We ran AM05 on neutral Zr on the Cu site in CsCuZrSe₃ (#63) (36-atom cell, μ_i = μ_i(pure element)) (remark: doubtful: it includes the strain energy of another functional's geometry) and found that its defect formation enthalpy ΔH_f is -0.71 eV.
When a neutral K interstitial in CsK₂CdF₅ (#71) (36-atom cell, μ_i = μ_i(pure element)) is calculated with SevenNet-l3i5 (machine-learned potential), the defect formation enthalpy ΔH_f is -1.32 eV.
When neutral Cu on the Ag site in AgCu₂ (#227) (supercell of 48 atoms, under copper-rich conditions) is calculated with r2SCAN+SOC, the defect formation enthalpy ΔH_f is 0.61 eV.
We ran r2SCAN+rVV10+SOC on a neutral B interstitial in La₃Rh₉B₂Ge (#164) (30-atom cell, μ_i = μ_i(pure element)) (remark: doubtful: it includes the strain energy of another functional's geometry) and found that its defect formation enthalpy ΔH_f is 0.29 eV.
We ran r2SCAN+SOC on a neutral Zn vacancy in MgAg5Zn2 (I4/mcm) (32-atom cell, from the pure elements) (remark: doubtful: it includes the strain energy of another functional's geometry) and found that its defect formation enthalpy ΔH_f is 0.41 eV.
When a neutral Pd-site vacancy in YAgPd₆O₈ (#200) (32-atom cell, μ_i = μ_i(pure element)) is calculated with r²SCAN, the defect formation enthalpy ΔH_f is 1.52 eV.
We ran AM05 on a neutral In-site vacancy (site 3 of 4) in In₄Ga₂AlAs₇ (#160) (56-atom cell, μ_i = μ_i(pure element)) (remark: doubtful: it includes the strain energy of another functional's geometry) and found that its defect formation enthalpy ΔH_f is 2.68 eV.
We ran SevenNet-l3i5 (machine-learned potential) on the neutral Li interstitial in CdZn₄Se₄Te (#8) (30-atom cell, μ_i = μ_i(pure element)) and found that its defect formation enthalpy ΔH_f is -0.98 eV.
When neutral Hf on the Al site in Hf₂IrAl₃ (#166) (24-atom cell, μ_i = μ_i(pure element)) is calculated with SCAN (remark: doubtful: it includes the strain energy of another functional's geometry), the defect formation enthalpy ΔH_f is 1.20 eV.
When neutral Al on the Sr site in Sr₂Pt₃NiAl₄ (#115) (30-atom cell, μ_i = μ_i(pure element)) is calculated with SevenNet-0 (machine-learned potential), the defect formation enthalpy ΔH_f is 1.60 eV.
When a neutral I-site vacancy (site 2 of 4) in TlAlI₄ (#14) (24-atom cell, μ_i = μ_i(pure element)) is calculated with GGA-PBEsol, the defect formation enthalpy ΔH_f is 2.68 eV.
When a neutral Ir-site vacancy (site 1 of 3) in V₂Ru₃Ir₃ (#6) (32-atom cell, μ_i = μ_i(pure element)) is calculated with PET-OMat-S (machine-learned potential), the defect formation enthalpy ΔH_f is 2.67 eV.